Computed values

(22-43) symmetric tilt boundary about the [1-100] axis in hexagonal close-packed Ti by RPBE (remark: the same calculation in r2SCAN missed its lab check; the boundary is a wide layer) -> grain boundary energy 0.643 J/m²
(42-63) TB in WC-type MoP by RPBE (remark: not checked against measurements) -> grain boundary energy 1.744 J/m²
asymmetric 41.0° grain boundary (1 -11 7)/(3 -3 1) (Σ57) in fluorite NiSi2 by RPBE (remark: not checked against measurements) -> grain boundary energy 0.82 J/m²
asymmetric 52.2° grain boundary (3 -4 0)/(2 -11 10) (Σ75) in L12 Al3Sc by r²SCAN (remark: not checked against measurements) -> grain boundary energy 1.17 J/m²
the asymmetric 22.6° grain boundary (13 -11 3)/(7 13 -9) (Σ13) in CsCl-type NiAl by GGA-PBEsol (remark: not checked against measurements) -> grain boundary energy 1.22 J/m²
Σ99 (771)[1-10] symmetric tilt grain boundary in diamond-cubic C by r²SCAN (remark: not checked against measurements; a lower structure may exist) -> grain boundary energy 2.457 J/m², excess volume per area 0.05 Å
Σ11(113)[1-10] STGB in bcc Ta by GGA-PBEsol (remark: the same calculation in r2SCAN missed its lab check) -> grain boundary energy 1.394 J/m²
the asymmetric 48.2° grain boundary (5 -7 1)/(-1 -1 1) (Σ15) in fcc Ir by RPBE (remark: not checked against measurements) -> grain boundary energy 1.55 J/m²
the Σ11 (113)[1-10] symmetric tilt grain boundary in bcc Mo by RPBE (remark: the same calculation in r2SCAN missed its lab check) -> grain boundary energy 1.803 J/m²
the Σ9 (771)/(-5-57)[1-10] asymmetric tilt grain boundary in fcc Ag by RPBE (remark: the same calculation in r2SCAN missed its lab check; a lower structure may exist) -> grain boundary energy 0.366 J/m²
(321) twin interface in C11b-type WSi2 by RPBE (remark: not checked against measurements) -> grain boundary energy 1.372 J/m²
Σ5 (310)[001] symmetric tilt grain boundary in rock-salt ZrN by GGA-PBEsol (remark: not checked against measurements) -> grain boundary energy 2.136 J/m²